First-principles data

- K2TlAsCl6 (R3, rhombohedral): r2SCAN meta-GGA unit-cell edge length a 7.556 Å, lattice constant c 19.11 Å, theoretical density 3.006 g/cm^3, average nearest-neighbor distance 2.694 Å
- Ir2Si3 (P-3m1, trigonal): DFT (PBEsol) heat of formation -0.51 eV atom⁻¹